Within r2SCAN, Cs4CaMg3F12 in R-3m is found to have an occupied Cs p-band center of -4.29 eV.